Computed values

crystal, space group, method, max. long-lived d moment (PM state) [μB], max. d-shell μ_inst [μB]
Ca3 Co1 Mn1 O6, R3̄c, PBEsol+DMFT, 2.917, 3.106